Simulation summary

Task: estimate the HSE result for Fe at an interstitial site neighboring H at an interstitial site in diamond cubic Si (charge 0, spin 3/2, about Cs symmetry, nucleus: Fe with 9 Si at 2.39 to 2.88 Å, part of the defect and with the most spin).
Answer: Voronoi atomic spin population ρ 2.777 electrons, atomic s spin population ρs (PAW sphere) 0.017 electrons, site-projected net spin of p character (PAW sphere) 0.018 electrons and d-orbital spin population in the atom's PAW sphere 2.704 electrons